First-principles data

WIr2In (P4/mmm) by r2SCAN+SOC → formation energy from the elements -0.22 eV/atom
Al₃GaMg₄S₁₀ (Cm) by HSE06+D3(BJ) → theoretical electronic band gap 2.71 eV
Pd3Ni4Ge4 (Imm2), Si substituting for Ge (9-fold site), 1 in 12 by rev-vdW-DF2 → N(E) within ~0.4 eV of EF 0.420 states/eV per atom
Ti6Sn2O (P-3m1) by r2SCAN → formation energy from the elements -0.95 eV/atom
Na₂O₆TeZr (R3̄) by PBEsol → lowest Γ-point phonon frequency excluding acoustic modes (imaginary reported as negative) 74.86 cm-1
FeTaZr₂, (110) film, approximately 9 Å thick, with Ru on the outermost Fe sites by HSE06 → theoretical electronic band gap 0.00 eV
InSr₆Zn (C2/m) by BEEF-vdW → N(E) within ~0.4 eV of EF 0.952 states/eV per atom
AlCo₂Zr₂ (Immm), (010) facet, film 13.0 angstroms in thickness by r2SCAN → mean distance to the closest neighbouring atom 2.437 angstrom, slab thickness d between the centres of the outermost atoms 12.16 angstrom, separation of the closest pair of atoms 2.163 angstrom
BaCu₂GeSe₄ (P3₁21) by r2SCAN → formation energy from the elements -0.85 eV/atom
Cu₂PdPt₈ (C2/m) by PET-OMAD-S (machine-learned potential) (remark: without LO-TO splitting) → highest Γ-point phonon frequency 204 cm-1
ZrIn7S8 (P1), middle pair by HSE06 (remark: doubtful: it includes the strain energy of another functional's geometry) → E_int of the pair (< 0 for attraction) -1.411 eV
Co₁₆FeMo (C2/m) by PBEsol → theoretical electronic band gap 0.00 eV
HgZn3S3Te (P3m1), (11-20) surface, 6.0 Å film by LDA (remark: doubtful: it includes the strain energy of another functional's geometry) → E_surf 0.38 J/m^2
AuCu3-type In₃Yb, (111) facet, film 5.3 angstroms in thickness by HSE06 (remark: doubtful: it includes the strain energy of another functional's geometry) → E_surf 0.61 J/m^2
HgZnSe2 (I-42d) by N12-SX → theoretical min. direct gap 0.919 eV
HgMnTe₂ (R3̄m), substitutional indium impurity at the mercury site, 1 of 7 replaced by r2SCAN (remark: doubtful: it relaxed to a cell whose proportions differ from the given one's by over 8%) → substitution energy -0.59 eV
AsGa₄PSb₂ (R3m), neutral phosphorus monovacancy, calculated in a cell of 32 atoms by r2SCAN → mean outward displacement of first-shell atoms from the defect site -0.589 angstrom, maximum atomic displacement in the host lattice 2.294 angstrom
Mg5Sc6Al (Cmmm), Sn substituting for Mg (next to 6 Mg and 8 Sc), 1 in 15 by HSE06 → N(E) within ~0.4 eV of EF 0.657 states/eV per atom
O₄SrTe (P2/c), (010) facet, film 18.1 angstroms in thickness by HSE06 → E_surf 0.40 J/m^2
La₂Ni₃Si₂ (C2/m), (001) facet, film 5.9 angstroms in thickness by HSE06 → theoretical electronic band gap 0.00 eV
Mo₂S₁₀Ta₂W (Cm) by HISS → theoretical electronic band gap 0.00 eV
La8As3P3N (R-3m), neutral P vacancy, 30-atom cell, from the pure elements by r2SCAN+SOC (remark: doubtful: it includes the strain energy of another functional's geometry) → E_f 3.87 eV
Al₃As₅Ga₂ (Cm), neutral gallium antisite on the arsenic site (site 2 of 5), calculated in a cell of 30 atoms by WC → theoretical max. energy gap near EF 0.823 eV, theoretical HOMO-LUMO gap 0.000 eV
In₂Sc₃Te₆ (C2/m), (010) facet, film 12.3 angstroms in thickness by PBEsol → N(E) within ~0.2 eV of EF 0.426 states/eV per atom
Al₃Ga₅N₈ (R3m), substitutional europium impurity at the aluminum site (site 2 of 3), x_Eu = 11.1% by PBEsol → total spin moment per cell 6 μ_B, largest atomic spin magnetic moment 6.057 μ_B
Ba3Sr (C2/m) by HSE06 → theoretical electronic band gap 0.00 eV
SSb₄Sc₅ (I4/mmm), (100) facet, film 8.1 angstroms in thickness by PBEsol → N(E) within ~0.2 eV of EF 0.510 states/eV per atom
ε-OTi, substitutional chromium impurity at the titanium site (3-fold site), 1 of 18 replaced by r2SCAN+rVV10 → N(E) within ~0.4 eV of EF 0.225 states/eV per atom, near-EF spin polarization 28.84 %, total spin moment per cell 2.274 μ_B
B₂F₈V (C2/m), substitutional oxygen impurity at the fluorine site (site 3 of 3), x_O = 12.5% by r2SCAN+D3(BJ) → theoretical max. energy gap near EF 2.075 eV, theoretical HOMO-LUMO gap 1.488 eV
Y7ScO12 (Pm) by HSE06 (remark: doubtful: the cell and its end members may not have kept one structure) → formation energy referenced to the Pnma phases of Sc₂O₃ and Y₂O₃ 24.82 meV per atom
In₃Te₂ (R3̄m), (112̄0) facet, film 8.6 angstroms in thickness by HISS → N(E) within ~0.2 eV of EF 0.325 states/eV per atom
S₄Se₂Sn₂Zr (C2/m), sheet, layer count 1 by r2SCAN+D3(BJ) → EA 5.59 eV